{"formula": "baddeleyite-type hafnium(IV) oxide", "case": "Nb-on-Hf substitution next to a La-on-Hf substitution, charge -1, spin 1/2, about C1 symmetry, nucleus: O with 1 Hf at 2.01 Å, 1 Nb at 2.02 Å and 1 La at 2.39 Å, 2.02 Å from the atom with the most spin", "xc": "DD-PBE0 on HSE06 geometries", "isotropic ¹⁷O hyperfine coupling a [MHz]": 3.21, "axial ¹⁷O hyperfine coupling b (A∥ = a + 2b) [MHz]": -5.04, "quadrupole coupling eQVzz/h of ¹⁷O [MHz]": -2.11, "net spin on the atom (in its Voronoi cell) [electrons]": 0.041}
{"formula": "monoclinic zirconium(IV) oxide", "case": "O vacancy defect next to a Ca-on-Zr substitution, charge -1, spin 1/2, on the O site with 3 Zr at a mean 2.09 Å, about C1 symmetry, nucleus: O with 3 Zr at 2.09 to 2.26 Å and 1 Ca at 2.34 Å, 4.54 Å from the atom with the most spin", "xc": "HSE06", "isotropic ¹⁷O hyperfine coupling a [MHz]": -4.42, "axial ¹⁷O hyperfine coupling b (A∥ = a + 2b) [MHz]": -2.97, "quadrupole coupling eQVzz/h of ¹⁷O [MHz]": 1.85, "field-gradient asymmetry η": 0.12, "net spin on the atom (in its Voronoi cell) [electrons]": 0.036, "net s spin on the atom (in its PAW sphere) [electrons]": 0.001}
{"formula": "α-aluminum(III) oxide", "case": "Zr-on-Al substitution next to a Zr-on-Al substitution, charge -1, spin 1/2, about Ci symmetry, nucleus: O with 2 Al at 1.74 to 1.83 Å and 2 Zr at 2.09 to 2.12 Å, 2.09 Å from the atom with the most spin, mean of 2 alike", "xc": "HSE06", "isotropic ¹⁷O hyperfine coupling a [MHz]": 2.11, "axial ¹⁷O hyperfine coupling b (A∥ = a + 2b) [MHz]": -3.68, "quadrupole coupling eQVzz/h of ¹⁷O [MHz]": -2.26, "field-gradient asymmetry η": 0.40, "net spin on the atom (in its Voronoi cell) [electrons]": 0.048, "net p spin on the atom (in its PAW sphere) [electrons]": 0.012}
{"formula": "ordered Hf0.5Zr0.5O2", "sg": "Pc", "case": "Y-on-Hf substitution next to a W-on-Hf substitution, polar orthorhombic phase, Hf and Zr in alternate (001) planes, charge 0, spin 1/2, about C1 symmetry, nucleus: O with 1 W at 1.89 Å, 1 Zr at 2.21 Å and 1 Y at 2.35 Å, 1.89 Å from the atom with the most spin", "xc": "HSE06", "isotropic ¹⁷O hyperfine coupling a [MHz]": -0.95, "axial ¹⁷O hyperfine coupling b (A∥ = a + 2b) [MHz]": -11.4, "quadrupole coupling eQVzz/h of ¹⁷O [MHz]": 3.87, "field-gradient asymmetry η": 0.35, "net spin on the atom (in its Voronoi cell) [electrons]": 0.068, "net p spin on the atom (in its PAW sphere) [electrons]": 0.033}
{"formula": "monoclinic gallium sesquioxide", "case": "O vacancy defect next to a Ca-on-Ga substitution, charge 0, spin 1/2, on the O site with 3 Ga at a mean 1.91 Å and the Ga site with 6 O at a mean 2.00 Å, about C1 symmetry, nucleus: O with 3 Ga at 1.85 to 1.97 Å, 3.28 Å from the atom with the most spin", "xc": "DD-PBE0 on HSE06 geometries", "remark": "this charge is never the stable one", "isotropic ¹⁷O hyperfine coupling a [MHz]": -13.8, "axial ¹⁷O hyperfine coupling b (A∥ = a + 2b) [MHz]": -2.06, "quadrupole coupling eQVzz/h of ¹⁷O [MHz]": 4.78, "net spin on the atom (in its Voronoi cell) [electrons]": 0.024}